Relaxed structures from a DFT study of Ti2N (P42/mnm); anti-rutile-type structure, in tension along [100]

They can include metastable forms, forms that only their symmetry keeps from distorting, and reference structures, such as a clean host or a free molecule. Many lattices were held, and may come from another functional.

The crystal (Ti2N), relaxed in r2SCAN with its tensile strain held at 1% and its other strains free:
{"group": "Pnnm", "cell": {"a": 4.903, "b": 4.984, "c": 3.02}, "sites": [["N", "2a", 0, 0, 0], ["Ti", "4g", 0.209, 0.8031, 0.5]]}

The crystal (Ti2N), relaxed in r2SCAN with its tensile strain held at 2.5% and its other strains free:
{"group": "Pnnm", "cell": {"a": 4.861, "b": 5.058, "c": 3.012}, "sites": [["N", "2a", 0, 0, 0], ["Ti", "4g", 0.2157, 0.8104, 0.5]]}

The crystal (Ti2N), relaxed in r2SCAN with its tensile strain held at 5% and its other strains free:
{"group": "Pnnm", "cell": {"a": 4.802, "b": 5.181, "c": 2.999}, "sites": [["N", "2a", 0, 0, 0], ["Ti", "4g", 0.2234, 0.8191, 0.5]]}

The crystal (Ti2N), relaxed in r2SCAN with its tensile strain held at 7.5% and its other strains free:
{"group": "Pnnm", "cell": {"a": 4.753, "b": 5.305, "c": 2.985}, "sites": [["N", "2a", 0, 0, 0], ["Ti", "4g", 0.2285, 0.8253, 0.5]]}

The crystal (Ti2N), relaxed in r2SCAN with its tensile strain held at 10% and its other strains free:
{"group": "Pnnm", "cell": {"a": 4.714, "b": 5.428, "c": 2.972}, "sites": [["N", "2a", 0, 0, 0], ["Ti", "4g", 0.2318, 0.8304, 0.5]]}

The crystal (Ti2N), relaxed in r2SCAN with its tensile strain held at 12.5% and its other strains free:
{"group": "Pnnm", "cell": {"a": 4.68, "b": 5.551, "c": 2.959}, "sites": [["N", "2a", 0, 0, 0], ["Ti", "4g", 0.2345, 0.8349, 0.5]]}

The crystal (Ti2N), relaxed in r2SCAN with its tensile strain held at 15% and its other strains free:
{"group": "Pnnm", "cell": {"a": 4.652, "b": 5.675, "c": 2.947}, "sites": [["N", "2a", 0, 0, 0], ["Ti", "4g", 0.2362, 0.8395, 0.5]]}

The crystal (Ti2N), relaxed in r2SCAN with its tensile strain held at 17.5% and its other strains free:
{"group": "Pnnm", "cell": {"a": 4.63, "b": 5.798, "c": 2.934}, "sites": [["N", "2a", 0, 0, 0], ["Ti", "4g", 0.2384, 0.8446, 0.5]]}

The crystal (Ti2N), relaxed in r2SCAN with its tensile strain held at 20% and its other strains free:
{"group": "Pnnm", "cell": {"a": 4.622, "b": 5.922, "c": 2.918}, "sites": [["N", "2a", 0, 0, 0], ["Ti", "4g", 0.2404, 0.8501, 0.5]]}

The crystal (Ti2N), relaxed in r2SCAN with its tensile strain held at 22.5% and its other strains free:
{"group": "Pnnm", "cell": {"a": 4.615, "b": 6.045, "c": 2.905}, "sites": [["N", "2a", 0, 0, 0], ["Ti", "4g", 0.2412, 0.8549, 0.5]]}

The crystal (Ti2N), relaxed in r2SCAN with its tensile strain held at 25% and its other strains free:
{"group": "Pnnm", "cell": {"a": 4.611, "b": 6.168, "c": 2.895}, "sites": [["N", "2a", 0, 0, 0], ["Ti", "4g", 0.2409, 0.8583, 0.5]]}

The crystal (Ti2N), relaxed in r2SCAN with its tensile strain held at 27.5% and its other strains free:
{"group": "Pnnm", "cell": {"a": 4.607, "b": 6.292, "c": 2.884}, "sites": [["N", "2a", 0, 0, 0], ["Ti", "4g", 0.2408, 0.862, 0.5]]}

The crystal (Ti2N), relaxed in r2SCAN with its tensile strain held at 32.5% and its other strains free:
{"group": "Pnnm", "cell": {"a": 4.585, "b": 6.538, "c": 2.871}, "sites": [["N", "2a", 0, 0, 0], ["Ti", "4g", 0.2393, 0.8667, 0.5]]}

The crystal (Ti2N), relaxed in r2SCAN with its tensile strain held at 35% and its other strains free:
{"group": "Pnnm", "cell": {"a": 4.567, "b": 6.662, "c": 2.867}, "sites": [["N", "2a", 0, 0, 0], ["Ti", "4g", 0.2386, 0.8685, 0.5]]}

The crystal (Ti2N), relaxed in r2SCAN with its tensile strain held at 37.5% and its other strains free:
{"group": "Pnnm", "cell": {"a": 4.546, "b": 6.785, "c": 2.865}, "sites": [["N", "2a", 0, 0, 0], ["Ti", "4g", 0.2376, 0.8696, 0.5]]}

The crystal (Ti2N), relaxed in r2SCAN with its tensile strain held at 30% and its other strains free:
{"group": "Pnnm", "cell": {"a": 4.595, "b": 6.415, "c": 2.877}, "sites": [["N", "2a", 0, 0, 0], ["Ti", "4g", 0.2403, 0.8644, 0.5]]}

The crystal (Ti2N), relaxed in PBEsol with its tensile strain held at 1% and its other strains free:
{"group": "Pnnm", "cell": {"a": 4.874, "b": 4.952, "c": 3.0}, "sites": [["N", "2a", 0, 0, 0], ["Ti", "4g", 0.2079, 0.8022, 0.5]]}

The crystal (Ti2N), relaxed in PBEsol with its tensile strain held at 2.5% and its other strains free:
{"group": "Pnnm", "cell": {"a": 4.834, "b": 5.025, "c": 2.993}, "sites": [["N", "2a", 0, 0, 0], ["Ti", "4g", 0.2141, 0.8087, 0.5]]}

The crystal (Ti2N), relaxed in PBEsol with its tensile strain held at 5% and its other strains free:
{"group": "Pnnm", "cell": {"a": 4.774, "b": 5.148, "c": 2.98}, "sites": [["N", "2a", 0, 0, 0], ["Ti", "4g", 0.2216, 0.817, 0.5]]}

The crystal (Ti2N), relaxed in PBEsol with its tensile strain held at 7.5% and its other strains free:
{"group": "Pnnm", "cell": {"a": 4.723, "b": 5.271, "c": 2.967}, "sites": [["N", "2a", 0, 0, 0], ["Ti", "4g", 0.2273, 0.8236, 0.5]]}

The crystal (Ti2N), relaxed in PBEsol with its tensile strain held at 10% and its other strains free:
{"group": "Pnnm", "cell": {"a": 4.678, "b": 5.393, "c": 2.953}, "sites": [["N", "2a", 0, 0, 0], ["Ti", "4g", 0.2317, 0.8292, 0.5]]}

The crystal (Ti2N), relaxed in PBEsol with its tensile strain held at 12.5% and its other strains free:
{"group": "Pnnm", "cell": {"a": 4.639, "b": 5.516, "c": 2.939}, "sites": [["N", "2a", 0, 0, 0], ["Ti", "4g", 0.2355, 0.8346, 0.5]]}

The crystal (Ti2N), relaxed in PBEsol with its tensile strain held at 15% and its other strains free:
{"group": "Pnnm", "cell": {"a": 4.608, "b": 5.638, "c": 2.924}, "sites": [["N", "2a", 0, 0, 0], ["Ti", "4g", 0.2382, 0.8394, 0.5]]}

The crystal (Ti2N), relaxed in PBEsol with its tensile strain held at 17.5% and its other strains free:
{"group": "Pnnm", "cell": {"a": 4.584, "b": 5.761, "c": 2.911}, "sites": [["N", "2a", 0, 0, 0], ["Ti", "4g", 0.24, 0.8439, 0.5]]}

The crystal (Ti2N), relaxed in PBEsol with its tensile strain held at 20% and its other strains free:
{"group": "Pnnm", "cell": {"a": 4.567, "b": 5.883, "c": 2.899}, "sites": [["N", "2a", 0, 0, 0], ["Ti", "4g", 0.2417, 0.8489, 0.5]]}

The crystal (Ti2N), relaxed in PBEsol with its tensile strain held at 22.5% and its other strains free:
{"group": "Pnnm", "cell": {"a": 4.559, "b": 6.006, "c": 2.888}, "sites": [["N", "2a", 0, 0, 0], ["Ti", "4g", 0.2418, 0.8528, 0.5]]}

The crystal (Ti2N), relaxed in PBEsol with its tensile strain held at 25% and its other strains free:
{"group": "Pnnm", "cell": {"a": 4.551, "b": 6.129, "c": 2.877}, "sites": [["N", "2a", 0, 0, 0], ["Ti", "4g", 0.2424, 0.8573, 0.5]]}

The crystal (Ti2N), relaxed in PBEsol with its tensile strain held at 30% and its other strains free:
{"group": "Pnnm", "cell": {"a": 4.535, "b": 6.374, "c": 2.859}, "sites": [["N", "2a", 0, 0, 0], ["Ti", "4g", 0.2421, 0.8642, 0.5]]}

The crystal (Ti2N), relaxed in PBEsol with its tensile strain held at 32.5% and its other strains free:
{"group": "Pnnm", "cell": {"a": 4.523, "b": 6.496, "c": 2.855}, "sites": [["N", "2a", 0, 0, 0], ["Ti", "4g", 0.241, 0.8659, 0.5]]}

The crystal (Ti2N), relaxed in PBEsol with its tensile strain held at 35% and its other strains free:
{"group": "Pnnm", "cell": {"a": 4.494, "b": 6.619, "c": 2.852}, "sites": [["N", "2a", 0, 0, 0], ["Ti", "4g", 0.2402, 0.8671, 0.5]]}

The crystal (Ti2N), relaxed in PBEsol with its tensile strain held at 37.5% and its other strains free:
{"group": "Pnnm", "cell": {"a": 4.467, "b": 6.741, "c": 2.851}, "sites": [["N", "2a", 0, 0, 0], ["Ti", "4g", 0.2395, 0.8681, 0.5]]}

The crystal (Ti2N), relaxed in PBEsol with its tensile strain held at 27.5% and its other strains free:
{"group": "Pnnm", "cell": {"a": 4.541, "b": 6.251, "c": 2.867}, "sites": [["N", "2a", 0, 0, 0], ["Ti", "4g", 0.2423, 0.8605, 0.5]]}

The crystal (Ti2N), relaxed in RPBE with its tensile strain held at 1% and its other strains free:
{"group": "Pnnm", "cell": {"a": 4.956, "b": 5.035, "c": 3.049}, "sites": [["N", "2c", 0, 0.5, 0], ["Ti", "4g", 0.2081, 0.3025, 0.5]]}

The crystal (Ti2N), relaxed in RPBE with its tensile strain held at 2.5% and its other strains free:
{"group": "Pnnm", "cell": {"a": 4.915, "b": 5.11, "c": 3.042}, "sites": [["N", "2c", 0, 0.5, 0], ["Ti", "4g", 0.2145, 0.3094, 0.5]]}

The crystal (Ti2N), relaxed in RPBE with its tensile strain held at 5% and its other strains free:
{"group": "Pnnm", "cell": {"a": 4.857, "b": 5.234, "c": 3.029}, "sites": [["N", "2c", 0, 0.5, 0], ["Ti", "4g", 0.2222, 0.3184, 0.5]]}

The crystal (Ti2N), relaxed in RPBE with its tensile strain held at 7.5% and its other strains free:
{"group": "Pnnm", "cell": {"a": 4.809, "b": 5.359, "c": 3.015}, "sites": [["N", "2c", 0, 0.5, 0], ["Ti", "4g", 0.2271, 0.325, 0.5]]}

The crystal (Ti2N), relaxed in RPBE with its tensile strain held at 10% and its other strains free:
{"group": "Pnnm", "cell": {"a": 4.768, "b": 5.484, "c": 3.001}, "sites": [["N", "2c", 0, 0.5, 0], ["Ti", "4g", 0.231, 0.3307, 0.5]]}

The crystal (Ti2N), relaxed in RPBE with its tensile strain held at 12.5% and its other strains free:
{"group": "Pnnm", "cell": {"a": 4.734, "b": 5.608, "c": 2.987}, "sites": [["N", "2c", 0, 0.5, 0], ["Ti", "4g", 0.2338, 0.3355, 0.5]]}

The crystal (Ti2N), relaxed in RPBE with its tensile strain held at 15% and its other strains free:
{"group": "Pnnm", "cell": {"a": 4.701, "b": 5.733, "c": 2.972}, "sites": [["N", "2c", 0, 0.5, 0], ["Ti", "4g", 0.2372, 0.3415, 0.5]]}

The crystal (Ti2N), relaxed in RPBE with its tensile strain held at 17.5% and its other strains free:
{"group": "Pnnm", "cell": {"a": 4.685, "b": 5.858, "c": 2.956}, "sites": [["N", "2c", 0, 0.5, 0], ["Ti", "4g", 0.2392, 0.3466, 0.5]]}

The crystal (Ti2N), relaxed in RPBE with its tensile strain held at 20% and its other strains free:
{"group": "Pnnm", "cell": {"a": 4.678, "b": 5.982, "c": 2.942}, "sites": [["N", "2c", 0, 0.5, 0], ["Ti", "4g", 0.2405, 0.3521, 0.5]]}

The crystal (Ti2N), relaxed in RPBE with its tensile strain held at 22.5% and its other strains free:
{"group": "Pnnm", "cell": {"a": 4.677, "b": 6.107, "c": 2.928}, "sites": [["N", "2c", 0, 0.5, 0], ["Ti", "4g", 0.241, 0.357, 0.5]]}

The crystal (Ti2N), relaxed in RPBE with its tensile strain held at 25% and its other strains free:
{"group": "Pnnm", "cell": {"a": 4.677, "b": 6.232, "c": 2.917}, "sites": [["N", "2c", 0, 0.5, 0], ["Ti", "4g", 0.2409, 0.3612, 0.5]]}

The crystal (Ti2N), relaxed in RPBE with its tensile strain held at 27.5% and its other strains free:
{"group": "Pnnm", "cell": {"a": 4.669, "b": 6.356, "c": 2.909}, "sites": [["N", "2c", 0, 0.5, 0], ["Ti", "4g", 0.2404, 0.364, 0.5]]}

The crystal (Ti2N), relaxed in RPBE with its tensile strain held at 32.5% and its other strains free:
{"group": "Pnnm", "cell": {"a": 4.644, "b": 6.605, "c": 2.899}, "sites": [["N", "2c", 0, 0.5, 0], ["Ti", "4g", 0.2389, 0.3683, 0.5]]}

The crystal (Ti2N), relaxed in RPBE with its tensile strain held at 35% and its other strains free:
{"group": "Pnnm", "cell": {"a": 4.623, "b": 6.73, "c": 2.896}, "sites": [["N", "2c", 0, 0.5, 0], ["Ti", "4g", 0.2378, 0.3694, 0.5]]}

The crystal (Ti2N), relaxed in RPBE with its tensile strain held at 37.5% and its other strains free:
{"group": "Pnnm", "cell": {"a": 4.603, "b": 6.855, "c": 2.894}, "sites": [["N", "2c", 0, 0.5, 0], ["Ti", "4g", 0.237, 0.3709, 0.5]]}

The crystal (Ti2N), relaxed in RPBE with its tensile strain held at 40% and its other strains free:
{"group": "Pnnm", "cell": {"a": 4.578, "b": 6.979, "c": 2.893}, "sites": [["N", "2c", 0, 0.5, 0], ["Ti", "4g", 0.2358, 0.3715, 0.5]]}

The crystal (Ti2N), relaxed in RPBE with its tensile strain held at 30% and its other strains free:
{"group": "Pnnm", "cell": {"a": 4.654, "b": 6.481, "c": 2.904}, "sites": [["N", "2c", 0, 0.5, 0], ["Ti", "4g", 0.2398, 0.3661, 0.5]]}
